The $\mathrm{S_{i}}$ defect in InGaZnO$_{4}$ (space group P2/m) (with its cations ordered, in the lowest form on its migration path) was studied in r²SCAN (remark: a rival form or path lies close; not checked against measurements), where its lowest principal elastic dipole moment at charge +2 and E$_{F}$ = E$_{v}$ (positive sign: defect expands the lattice) equals 16.8 eV, its P$_{2}$ (principal elastic dipole components ordered P$_{1}$ ≤ P$_{2}$ ≤ P$_{3}$, positive = expansive), q = +2, E$_{F}$ = E$_{VBM}$ equals 23.6 eV and its most positive principal value of the elastic dipole tensor for charge state +2, Fermi level pinned at the VBM (positive for an expansive defect) equals 31.5 eV.